Calculated properties

Rb₃W₂Br₉ (P6₃/m, no. 176); r2SCAN+rVV10; cohesion energy: 3.52 eV/atom
Nb₃NiSi₃ (Immm, no. 71); DFT (r2SCAN); cohesion energy: 6.11 eV/atom; D(E_F): 0.229 per eV per atom